Calculated properties

Within DFT (LDA), Al6Se7 (#11) is found to have an enthalpy of formation of -0.68 eV atom⁻¹. Within r2SCAN+rVV10, SnWO5 (Pmn21) (remark: doubtful: it includes the strain energy of another functional's geometry) is found to have an enthalpy of formation of -1.99 eV atom⁻¹. Within DFT (r2SCAN), Lu2AlAs3 (#187) (remark: doubtful: it includes the strain energy of another functional's geometry) is found to have an enthalpy of formation of -1.06 eV atom⁻¹. HfTaC (#156) was studied in SevenNet-l3i5 (machine-learned potential), where its enthalpy of formation equals -0.64 eV atom⁻¹.